Computed values

The point defect As_Al (q = 0) (next to 4 As) in In3Al3P2As4 in #21 (vs. pure elements, 24 atoms/cell) was studied in PET-OMAD-S+D3(BJ) (machine-learned potential), where its E_f equals 2.16 eV.